Compound	Symmetry	Case	Theory	Remark	E_surf [J m-2]
KScSe2(11-20)	No. 160	thickness t = 13.8 Å	r2SCAN+SOC	doubtful: it includes the strain energy of another functional's geometry	0.53